{"formula": "gas-phase HfF3(NH3) fragmenting into HfF2(NH3) and atomic fluorine", "xc": "ωB97M-V//ωB97X-D3(BJ)", "remark": "not checked against measurements; the spin-orbit correction may lower a closed shell slightly too much", "bond cleavage energy at 0 K [eV]": 6.62}